{"formula": "Cl2HNa3", "sg": "P-3m1, no. 164", "xc": "GAM", "C13 [GPa]": 12.37, "C33 [GPa]": 39.67, "C44 [GPa]": 12.50, "polycrystalline Poisson's ratio ν (Hill average)": 0.298, "polycrystalline longitudinal elastic wave velocity v_l [km s⁻¹]": 4.345, "transverse acoustic velocity v_T in polycrystalline form [km s⁻¹]": 2.332}
{"formula": "VIr2Zn", "sg": "P4/mmm", "xc": "HSE06", "C13 [GPa]": 193.3, "C33 [GPa]": 278.6, "C44 [GPa]": 124.5, "polycrystalline Poisson's ratio ν (Hill average)": 0.314, "polycrystalline longitudinal elastic wave velocity v_l [km s⁻¹]": 4.885, "transverse acoustic velocity v_T in polycrystalline form [km s⁻¹]": 2.544}
{"formula": "VCr2Rh9", "sg": "P-3m1", "xc": "PBEsol", "C13 [GPa]": 130.2, "C33 [GPa]": 571.5, "C44 [GPa]": 160.0, "largest local spin magnetic moment μ_spin [μB]": 1.757, "polycrystalline Poisson's ratio ν (Hill average)": 0.235, "polycrystalline longitudinal elastic wave velocity v_l [km s⁻¹]": 6.727}
{"formula": "ordered Mg0.5Hg0.5Te", "sg": "P3m1, no. 156", "xc": "SG4", "C13 [GPa]": 26.50, "C33 [GPa]": 60.72, "C44 [GPa]": 9.55, "polycrystalline Poisson's ratio ν (Hill average)": 0.364, "polycrystalline longitudinal elastic wave velocity v_l [km s⁻¹]": 3.029, "transverse acoustic velocity v_T in polycrystalline form [km s⁻¹]": 1.401}
{"formula": "AlCuV", "sg": "I4mm, no. 107", "xc": "PBEsol", "C13 [GPa]": 140.2, "C33 [GPa]": 187.0, "C44 [GPa]": 137.1, "orientationally averaged unscreened plasma frequency [eV]": 3.585, "intraband plasma frequency ω_p (E ∥ ab) [eV]": 3.885, "Drude plasma energy ħω_p along the c axis [eV]": 2.894}
{"formula": "AlNbO4", "sg": "I-4m2, no. 119", "case": "relaxed from I-4m2", "xc": "PBEsol", "C13 [GPa]": 128.9, "C33 [GPa]": 220.9, "C44 [GPa]": 51.45, "polycrystalline Poisson's ratio ν (Hill average)": 0.339, "polycrystalline longitudinal elastic wave velocity v_l [km s⁻¹]": 7.818, "transverse acoustic velocity v_T in polycrystalline form [km s⁻¹]": 3.858}
{"formula": "AgGaMg2Te4", "sg": "I-42m, no. 121", "xc": "LDA", "C13 [GPa]": 38.90, "C33 [GPa]": 57.65, "C44 [GPa]": 18.83, "polycrystalline Poisson's ratio ν (Hill average)": 0.354, "polycrystalline longitudinal elastic wave velocity v_l [km s⁻¹]": 3.613, "transverse acoustic velocity v_T in polycrystalline form [km s⁻¹]": 1.715}
{"formula": "CsK3H4", "sg": "I4/mmm", "xc": "PBEsol", "C13 [GPa]": 5.09, "C33 [GPa]": 30.58, "C44 [GPa]": 8.33, "polycrystalline Poisson's ratio ν (Hill average)": 0.207, "polycrystalline longitudinal elastic wave velocity v_l [km s⁻¹]": 3.473, "transverse acoustic velocity v_T in polycrystalline form [km s⁻¹]": 2.111}
{"formula": "As3ScTe6", "sg": "R3m, no. 160", "xc": "HSE06+D3(BJ)", "C13 [GPa]": 31.98, "C33 [GPa]": 70.33, "C44 [GPa]": 43.83, "polycrystalline Poisson's ratio ν (Hill average)": 0.221}
{"formula": "TiLi2", "sg": "P6/mmm", "xc": "HSE06", "C13 [GPa]": 14.89, "C33 [GPa]": 112.5, "C44 [GPa]": 9.76, "polycrystalline Poisson's ratio ν (Hill average)": 0.278, "polycrystalline longitudinal elastic wave velocity v_l [km s⁻¹]": 5.614, "transverse acoustic velocity v_T in polycrystalline form [km s⁻¹]": 3.112}
{"formula": "PtSn3S7Se", "sg": "R3m", "xc": "PBEsol", "C13 [GPa]": 21.59, "C33 [GPa]": 103.8, "C44 [GPa]": 27.24, "polycrystalline Poisson's ratio ν (Hill average)": 0.231, "polycrystalline longitudinal elastic wave velocity v_l [km s⁻¹]": 3.913, "transverse acoustic velocity v_T in polycrystalline form [km s⁻¹]": 2.316}
{"formula": "SrLa2S2F4", "sg": "I4/mmm", "xc": "HISS+SOC", "C13 [GPa]": 65.08, "C33 [GPa]": 144.5, "C44 [GPa]": 50.29, "polycrystalline Poisson's ratio ν (Hill average)": 0.275, "polycrystalline longitudinal elastic wave velocity v_l [km s⁻¹]": 5.560, "transverse acoustic velocity v_T in polycrystalline form [km s⁻¹]": 3.098}
{"formula": "NbPt2", "sg": "I4/mmm, no. 139", "xc": "PBEsol", "C13 [GPa]": 179.3, "C33 [GPa]": 489.2, "C44 [GPa]": 99.01, "polycrystalline Poisson's ratio ν (Hill average)": 0.379}
{"formula": "CuScTe2", "sg": "P-42_1m, no. 113", "xc": "GAM", "C13 [GPa]": 29.94, "C33 [GPa]": 39.65, "C44 [GPa]": 6.20, "polycrystalline Poisson's ratio ν (Hill average)": 0.372, "polycrystalline longitudinal elastic wave velocity v_l [km s⁻¹]": 2.977, "transverse acoustic velocity v_T in polycrystalline form [km s⁻¹]": 1.341}
{"formula": "Al2SiTe", "sg": "I-42d, no. 122", "xc": "PBEsol", "C13 [GPa]": 42.94, "C33 [GPa]": 86.50, "C44 [GPa]": 36.65, "polycrystalline Poisson's ratio ν (Hill average)": 0.281, "polycrystalline longitudinal elastic wave velocity v_l [km s⁻¹]": 5.363, "transverse acoustic velocity v_T in polycrystalline form [km s⁻¹]": 2.959}
{"formula": "ScB2", "sg": "P6/mmm", "case": "on the lattice of AlB2", "xc": "PBEsol", "C13 [GPa]": 190.4, "C33 [GPa]": 569.5, "C44 [GPa]": 300.8, "polycrystalline Poisson's ratio ν (Hill average)": 0.174, "polycrystalline longitudinal elastic wave velocity v_l [km s⁻¹]": 12.80, "transverse acoustic velocity v_T in polycrystalline form [km s⁻¹]": 8.038}